Simulation summary

a (010)-oriented Pd1 Pt1 Si2 surface in #11 (7.1 Å thick film) was studied in r2SCAN+rVV10, where its density of states within about 0.2 eV of the Fermi level equals 0.337 states/eV per atom. Within r2SCAN+D3(BJ), a sheet of MoReS3Te in Pm (1 layer) is found to have an energy of formation of -0.46 eV per atom. a (010)-oriented Mg6 S1 Se5 surface in #12 (17.2 Å thick film) was studied in optB86b-vdW, where its ionization potential equals 5.09 eV. Neutral Pd on the Ge site (4-fold site) in Ge3 In1 La2 Pd4 in #115 (30-atom supercell) was studied in r²SCAN, where its density of states within about 0.4 eV of the Fermi level equals 0.598 states/eV per atom. Ru7 S1 Si8 in #1 (close dopant pair) was studied in r²SCAN (remark: doubtful: a label or description may not fit the structure that was computed), where its shortest distance between the two S atoms equals 2.919 Å. Within PBEsol, Ir1 Sr1 Ta1 in #129 is found to have a density of states within about 0.2 eV of the Fermi level of 0.730 states/eV per atom, a shear modulus (Hill average) of 32.85 GPa, a Young's modulus (Hill average) of 84.27 GPa, an elastic constant C11 of 167.1 GPa, an elastic constant C12 of 70.64 GPa and an elastic constant C13 of 43.17 GPa. Mg2CoBr6 in P-31m was studied in r2SCAN+rVV10, where its largest spin moment on one atom equals 2.594 μB. Mn substituting for Sn in Ta3Sn in Pm-3n (1 in 8) was studied in LDA (remark: doubtful: it includes the strain energy of another functional's geometry), where its substitution energy equals 0.50 eV. Bi substituting for S in chalcopyrite AgAlS2 in I-42d (1 in 16) was studied in HSE06, where its theoretical gap between filled and empty levels equals 0.918 eV, its net spin moment of the cell equals 1 μB and its largest spin moment on one atom equals 0.267 μB. Within AM05, Hf substituting for Ti in L12 TiAl3 in Pm-3m (1 in 8) (remark: doubtful: it includes the strain energy of another functional's geometry) is found to have a substitution energy of 0.07 eV. Within HSE06, ordered Hf0.75Zr1.25O in #44 is found to have a theoretical band gap of 0.00 eV. Within r²SCAN, a (110)-oriented Al3 Rh1 Ru3 Ti1 surface in #99 (8.5 Å thick film) is found to have a surface energy of 2.44 J/m².